Calculated properties

Formula  Space group  Theory  Remark  Energy of mixing from SrAg2SiTe3Se and SrAu2SiTe3Se in the P1 structure [meV/atom]
triclinic SrAgAuSiTe₃Se  No. 1  LDA  doubtful: it includes the strain energy of another functional's geometry  -8.421